rev-vdW-DF2 gives an ordered monolayer of the alcohol C8H18O (R-OH → RO* + ½ H2, R = octyl) on Cu(111) (clean surface) (remark: not checked against measurements; a small difference, which magnifies errors) a grafting energy per additional molecule between grafting densities of 3.64 and 4.55 nm⁻² (negative = favourable) of -0.5 eV and a grafting energy per additional molecule between grafting densities of 4.55 and 5.21 nm⁻² (negative = favourable) of -0.5 eV.